triclinic In2AsSb (space group P1) by MACE-MPA-0 (machine-learned potential) → energy per atom referenced to the Pmc21 atomic arrangement 8.657 meV atom⁻¹
orthorhombic Ti2PtSiGe (space group Cmmm) by r2SCAN → energy per atom referenced to the Pmc21 atomic arrangement 5.759 meV atom⁻¹